Calculations on EuIrP (#198) with r²SCAN yield a magnitude of e²qQ/h at the Ir site of 674 MHz and a highest-frequency Ir NQR line of 337 MHz.

Calculations on Ti3Ir2Au (#123) with r²SCAN yield a magnitude of e²qQ/h at the Au site of 47.9 MHz and a highest-frequency Au NQR line of 24.0 MHz.

With r²SCAN, we obtain for Sc2AuAl3 (#166) a magnitude of e²qQ/h at the Au site of 94.7 MHz and a highest-frequency Au NQR line of 47.4 MHz.

Calculations on BaCeAuSe3 (#63) with r²SCAN+rVV10 yield a magnitude of e²qQ/h at the Au site of 127 MHz and a highest-frequency Au NQR line of 68.8 MHz.

With r²SCAN, we obtain for TiAuGa2 (#123) a magnitude of e²qQ/h at the Au site of 244 MHz and a highest-frequency Au NQR line of 122 MHz.

Calculations on CaAuGa2 (Cmcm) with r²SCAN yield a magnitude of e²qQ/h at the Au site of 110 MHz and a highest-frequency Au NQR line of 56.8 MHz.

With r²SCAN+rVV10, we obtain for Rb2IrBr2Cl4 (I4/mmm) a magnitude of e²qQ/h at the Ir site of 337 MHz and a highest-frequency Ir NQR line of 168 MHz.

Calculations on Hf3IrPd2Al3 (#189) with r²SCAN yield a magnitude of e²qQ/h at the Ir site of 242 MHz and a highest-frequency Ir NQR line of 121 MHz.

With r²SCAN, we obtain for CaIrGa3Al (#51) a magnitude of e²qQ/h at the Ir site of 38.1 MHz and a highest-frequency Ir NQR line of 20.9 MHz.

Calculations on CaNiPt3B (#65) with r²SCAN yield a magnitude of e²qQ/h at the B site of 0.308 MHz and a highest-frequency B NQR line of 0.161 MHz.

Calculations on Mg2Ir2Ge (#127) with r²SCAN yield a magnitude of e²qQ/h at the Ir site of 267 MHz and a highest-frequency Ir NQR line of 133 MHz.

With r²SCAN, we obtain for MgIr2Al2 (#127) a magnitude of e²qQ/h at the Ir site of 651 MHz and a highest-frequency Ir NQR line of 327 MHz.

With r²SCAN, we obtain for Sc2Pt3AuSi4 (#115) a magnitude of e²qQ/h at the Au site of 56.4 MHz and a highest-frequency Au NQR line of 28.2 MHz.

Calculations on La2TaPt3Si4 (P-4m2) with r²SCAN yield a magnitude of e²qQ/h at the Ta site of 93.2 MHz and a highest-frequency Ta NQR line of 20.0 MHz.

With r²SCAN, we obtain for LiIr(SO4)2 (#12) a magnitude of e²qQ/h at the Ir site of 104 MHz and a highest-frequency Ir NQR line of 57.8 MHz.

With r²SCAN, we obtain for CaRhIrSi2 (#119) a magnitude of e²qQ/h at the Ir site of 68.1 MHz and a highest-frequency Ir NQR line of 34.0 MHz.

Calculations on NiCu2Au (#119) with r²SCAN yield a magnitude of e²qQ/h at the Au site of 54.0 MHz and a highest-frequency Au NQR line of 27.0 MHz.

With r²SCAN, we obtain for Zr3NiRhAuZn3 (#174) a magnitude of e²qQ/h at the Au site of 238 MHz and a highest-frequency Au NQR line of 119 MHz.

Calculations on KAu2PuBr8 (#2) with r²SCAN+rVV10 yield a magnitude of e²qQ/h at the Au site of 321 MHz and a highest-frequency Au NQR line of 162 MHz.

With r²SCAN+rVV10, we obtain for Rb2IrCl4F2 (#12) a magnitude of e²qQ/h at the Ir site of 799 MHz and a highest-frequency Ir NQR line of 401 MHz.

With r²SCAN, we obtain for BaAg3Au (#107) a magnitude of e²qQ/h at the Au site of 302 MHz and a highest-frequency Au NQR line of 151 MHz.

Calculations on Sc2Ir2Ga3 (C2/m) with r²SCAN yield a magnitude of e²qQ/h at the Ir site of 294 MHz and a highest-frequency Ir NQR line of 162 MHz.

Calculations on Rb2Au2Pb (#15) with r²SCAN yield a magnitude of e²qQ/h at the Au site of 334 MHz and a highest-frequency Au NQR line of 175 MHz.

With r²SCAN, we obtain for Sr2Pt4AuAs3 (#115) a magnitude of e²qQ/h at the Au site of 92.5 MHz and a highest-frequency Au NQR line of 46.3 MHz.

With r²SCAN, we obtain for Sr3HgPtO6 (R-3c) a magnitude of e²qQ/h at the Hg site of 190 MHz and a highest-frequency Hg NQR line of 95.2 MHz.

With r²SCAN, we obtain for Cu2HgSnTeS3 (#8) a magnitude of e²qQ/h at the Hg site of 31.5 MHz and a highest-frequency Hg NQR line of 16.3 MHz.

With r²SCAN, we obtain for La2Pd4AuP3 (P-4m2) a magnitude of e²qQ/h at the Au site of 169 MHz and a highest-frequency Au NQR line of 84.4 MHz.

Calculations on CaHgPb (#194) with r²SCAN yield a magnitude of e²qQ/h at the Hg site of 212 MHz and a highest-frequency Hg NQR line of 106 MHz.

With r²SCAN, we obtain for Pd2Cu2Ag2Au (#12) a magnitude of e²qQ/h at the Au site of 116 MHz and a highest-frequency Au NQR line of 58.0 MHz.

Calculations on HgOsBr6 (#15) with r²SCAN+rVV10 yield a magnitude of e²qQ/h at the Os site of 182 MHz and a highest-frequency Os NQR line of 95.8 MHz.

With r²SCAN, we obtain for Sc2RuIrGa4 (#38) a magnitude of e²qQ/h at the Ir site of 366 MHz and a highest-frequency Ir NQR line of 186 MHz.

With r²SCAN, we obtain for BaIrAl2 (#166) a magnitude of e²qQ/h at the Ir site of 301 MHz and a highest-frequency Ir NQR line of 151 MHz.